First-principles data

* Al2CdO4 (I-4), pressure: 4 GPa: GGA-PBEsol volume 12.8 Å³ per atom
* PbS2Zn (R3m): rev-vdW-DF2 volume 26.2 Å³ per atom
* NbSi4W (C2/m), uniaxially strained by -0.75% along [010]: GGA-PBE density of states within about 0.2 eV of the Fermi energy 0.268 states/eV per atom, energy difference ΔE with respect to the unstrained lattice 0.646 meV atom⁻¹, axial stress under uniaxial loading (tensile positive) -1.783 GPa
* CoGe2Mn2Pd (P-6m2): GGA-PBE density of states within about 0.2 eV of the Fermi energy 0.735 states/eV per atom, spin polarisation of the electronic states near the Fermi level -17.52 %, largest atomic spin magnetic moment 2.869 μB
* MoO9Se2 (P-3m1): BLYP (remark: without LO-TO splitting) top zone-centre optical mode 737 cm⁻¹
* TaSi (P63/mmc), at 4.5 GPa: r²SCAN (remark: without LO-TO splitting) top zone-centre optical mode 482 cm⁻¹
* BiBr6Cs2Cu (P4/mmm): WC volume 34.2 Å³ per atom
* CsI3Mn (P63/mmc), (0001) biaxial strain, ε = +2%: r²SCAN magnetic moment 0.00 μB per atom
* Al2AsGaSb2 (P3m1), (10-10) biaxial strain, ε = +1%: PET-OMAD-S (machine-learned potential) (remark: without LO-TO splitting) top zone-centre optical mode 338 cm⁻¹
* Mg2O8Sn3 (C2/m): LDA volume 12.2 Å³ per atom
* BaO6PbSrZr (Pmmm): GGA-PBE (remark: doubtful) hole eff. mass (directional harmonic avg.) 1.245 m0
* FeNa3O4 (Pmn21), (001) biaxial strain, ε = +0.8%: LDA largest O–ligand distance in the first coordination shell 1.736 Å, ε_zz (z normal to the (001) plane) -0.655 %
* MgTe2Zn (P-4m2), (001) biaxial strain, ε = +1%: GGA-PBEsol static ε_r 9.7
* C4Ge3Si6Zr (R3m): GGA-PBE volume 14.8 Å³ per atom
* FeLa2O6Ti (P4/mmm): GGA-PBE volume 12.2 Å³ per atom
* NbMo (Cmmm), -1.5% biaxial strain in the (100) plane: r²SCAN (remark: doubtful: differences from other cells or methods may come from unequal k-meshes, smearings or other settings; without LO-TO splitting) top zone-centre optical mode 259 cm⁻¹